First-principles data

Crystal, Symmetry, Case, Functional, Remark, Result
bare 4H-SiC(11-20), -, -, r2SCAN+rVV10, "a thin slab's edges, which may be those of its other face", valence band maximum relative to the vacuum level -5.64 eV; conduction band minimum relative to the vacuum level -4.63 eV
a single Ta adatom on monolayer MoS2, -, unreacted with the surface, r2SCAN+rVV10, this method missed its lab check; rests on an intact structure that is metastable against reacting with the surface, binding energy against the free atom (positive if bound) 3.08 eV
diamond cubic Si, "Fd-3m, #227", "Hf interstitial defect, charge +1, spin 3/2, about Td symmetry, nucleus: Si with 4 Si at 2.36 Å, 8.06 Å from the atom with the most spin, mean of 24 alike", r2SCAN on HSE06 geometries, -, net spin on the atom (in its Voronoi cell) 0.005 electrons
hydrogenated amorphous silicon carbide (SiC:H) with 42% H (modelled as Si40C44H60), -, "reaction Si-H + H2O → Si-OH + H2 of one molecule with one Si-H bond, at one 1.49 Å bond picked for a low product, with the attacked Si bonded to 1 H and 3 C, and the leaving H to 1 Si", transition-state theory on r2SCAN+rVV10, not checked against measurements; the glass is a bond-switching model; no tunnelling or back reaction, "log10 of the prefactor in s⁻¹ (including the zero-point term, 25 °C) 13.9; log10 of the rate constant in s⁻¹ (once the molecule is beside the bond, 400 °C) -1.5; log10 of the rate per bond in s⁻¹ (in equilibrium with the gas at 1 bar, 400 °C) -5.5; log10 of the prefactor in s⁻¹ (including the zero-point term, 400 °C) 12.9; log10 of the rate constant in s⁻¹ (once the molecule is beside the bond, 900 °C) 4.3; log10 of the rate per bond in s⁻¹ (in equilibrium with the gas at 1 bar, 900 °C) -0.6"
amorphous oxide with a metal composition of In:Ga:Zn = 1:3:6, -, "O atom (neighbours Ga at 1.83 Å (which has 4 O), Zn at 1.96 Å (5 O), In at 2.07 Å (6 O); 2.33 Å from the defect) at an O vacancy (charge +1; the missing O was bonded to 2 Ga and 1 Zn; nearest metals Ga at 1.5 Å, Ga at 1.6 Å, Zn at 3.0 Å, Zn at 3.1 Å and Zn at 3.5 Å)", HSE06 on r2SCAN geometries, not checked against measurements; a learned potential made the glass; this form is never the stable one in HSE06, isotropic ¹⁷O hyperfine coupling -48.8 MHz; principal ¹⁷O hyperfine value (smallest in size) -38.7 MHz; principal ¹⁷O hyperfine value (middle in size) -38.9 MHz; principal ¹⁷O hyperfine value (largest in size) -68.8 MHz
F at a subsurface interstitial site of Mo(110), -, "1.8 F atoms/nm², most stable site 2.15 to 4.3 Å deep", rev-vdW-DF2, -, height of F above the clean surface's top atoms -3.66 Å; distance from F to the nearest Mo 2.04 Å; Bader charge of F -0.81 e
the reaction Si3H8* → SiH3SiHSiH3* + H* on Ru/Si-terminated CsCl-type RuSi(110), -, -, rev-vdW-DF2, this method missed its lab check; an adsorbate has partly split; the surface itself rearranges; it probably has a faster way to split, activation barrier from the adsorbed reactant 0.67 eV
gas-phase reaction MoCpEt(CO)3 → MoCp(CO)3 + Et, -, -, a collision-limit estimate on r2SCAN-D4//PBE0-D3(BJ), not checked against measurements, log10 of an upper bound on the high-pressure rate constant in s⁻¹ (200 °C) 3.2; log10 of an upper bound on the high-pressure rate constant in s⁻¹ (300 °C) 6.2; log10 of an upper bound on the high-pressure rate constant in s⁻¹ (400 °C) 8.3